Formula	Symmetry	Method	Remark	net magnetic moment μ [μB per atom]
BaBiO3	P-3, no. 147	DFT (r2SCAN)	-	0.00
RhCuAl2	Fm-3m, no. 225	DFT (r2SCAN)	-	0.00
CaYZn4	Imm2, no. 44	DFT (r2SCAN)	-	0.00
PtSc15Ge8Se32	C2/m	r2SCANh	the magnetic order is undecided	0.02